First-principles data

compound; symmetry; functional; remark; result
Y(0001) on LiF(110) (rock salt structure); -; r²SCAN+rVV10; this method failed a lab check: a work of adhesion's change between two substrates; "work of separation 0.850 J/m²; Wad (capped at 2γ_metal) 0.848 J/m²; contact angle θ 107 deg"
R-3c CaCO3(10-14) on P42/mbc SeO2(100); -; r²SCAN+rVV10 with HSE06 band edges; -; "valence band discontinuity ΔEv (positive if higher in CaCO₃) 1.45 eV; conduction band discontinuity ΔEc (positive if higher in CaCO₃) 3.57 eV"
cubic ZnS(100) deposited on spinel MgSc₂S₄(100), lattice match 2; -; r²SCAN+rVV10; -; "work of separation 2.06 J/m²; d_min (film–substrate) 2.32 Å; dipole potential step across the interface 0.135 eV"
TiO₂(112) [I4₁/amd] on cubic HgF₂(100); -; r²SCAN+rVV10 with HSE06 band edges; -; "valence band discontinuity ΔEv (positive if higher in TiO₂) 0.637 eV; conduction band discontinuity ΔEc (positive if higher in TiO₂) 1.74 eV"
B1 LiF(100) deposited on cubic BAs(110); -; r²SCAN+rVV10; -; "work of separation 0.225 J/m²; d_min (film–substrate) 2.99 Å; dipole potential step across the interface -0.308 eV"
Zr₂Ti₂Cu₂O; I4/mmm, No. 139; DFT-r2SCAN; -; "density ρ 6.45 g cm⁻³; energy relative to competing phases 89 meV per atom; atomization energy per atom 5.37 eV/atom; total DOS at the Fermi energy 0.87 per eV per atom"
hexagonal WC(101̄0) deposited on hexagonal InN(101̄0); -; r²SCAN+rVV10; this method failed a lab check: work of separation; work of separation 2.35 J/m²
InAs/In0.3125Al0.6875As0.375Sb0.625 on InP(001); -; HSE06 with spin–orbit coupling; -; "conduction band discontinuity ΔEc (positive if higher in In₀.₃₁₂₅Al₀.₆₈₇₅As₀.₃₇₅Sb₀.₆₂₅) 1.16 eV; computed band gap of InAs 0.319 eV; computed band gap of In₀.₃₁₂₅Al₀.₆₈₇₅As₀.₃₇₅Sb₀.₆₂₅ 1.17 eV"